{"compound": "cubic EuZn", "space_group": "Pm-3m", "method": "PBEsol", "a-axis resistivity at 300 K [μΩ·cm]": 20, "electrical resistivity along the b axis at 300 K [μΩ·cm]": 25, "c-axis resistivity at 300 K [μΩ·cm]": 25}
{"compound": "orthorhombic LuGa2", "space_group": "Imma", "method": "r2SCAN", "a-axis resistivity at 300 K [μΩ·cm]": 29, "electrical resistivity along the b axis at 300 K [μΩ·cm]": 19, "c-axis resistivity at 300 K [μΩ·cm]": 29}
{"compound": "La3Te2S", "space_group": "P-3m1", "method": "r2SCAN", "a-axis resistivity at 300 K [μΩ·cm]": 49, "c-axis resistivity at 300 K [μΩ·cm]": 37}
{"compound": "orthorhombic LaRu2GeN", "space_group": "Cmcm", "method": "r2SCAN", "a-axis resistivity at 300 K [μΩ·cm]": 60, "electrical resistivity along the b axis at 300 K [μΩ·cm]": 31, "c-axis resistivity at 300 K [μΩ·cm]": 32}
{"compound": "hexagonal YHg3", "space_group": "P63/mmc", "method": "r2SCAN", "a-axis resistivity at 300 K [μΩ·cm]": 27, "c-axis resistivity at 300 K [μΩ·cm]": 28}
{"compound": "rhombohedral V3C2", "space_group": "R-3c", "method": "r2SCAN", "a-axis resistivity at 300 K [μΩ·cm]": 87, "c-axis resistivity at 300 K [μΩ·cm]": 31}
{"compound": "La2Pd6Zn", "space_group": "P-3m1", "method": "r2SCAN", "a-axis resistivity at 300 K [μΩ·cm]": 18, "c-axis resistivity at 300 K [μΩ·cm]": 8.4}
{"compound": "ScZnSn", "space_group": "P63/mmc", "method": "r2SCAN", "a-axis resistivity at 300 K [μΩ·cm]": 22, "c-axis resistivity at 300 K [μΩ·cm]": 36}
{"compound": "tetragonal Hf2Au", "space_group": "I4/mmm", "method": "r2SCAN", "a-axis resistivity at 300 K [μΩ·cm]": 20, "c-axis resistivity at 300 K [μΩ·cm]": 25}
{"compound": "tetragonal BaIn4", "space_group": "I4/mmm", "method": "r2SCAN", "a-axis resistivity at 300 K [μΩ·cm]": 21, "c-axis resistivity at 300 K [μΩ·cm]": 59}
{"compound": "hexagonal SmPdZn", "space_group": "P-62m", "method": "r2SCAN", "a-axis resistivity at 300 K [μΩ·cm]": 68, "c-axis resistivity at 300 K [μΩ·cm]": 39}
{"compound": "rhombohedral Ti4C3N", "space_group": "R-3m", "method": "r2SCAN", "a-axis resistivity at 300 K [μΩ·cm]": 12, "c-axis resistivity at 300 K [μΩ·cm]": 20}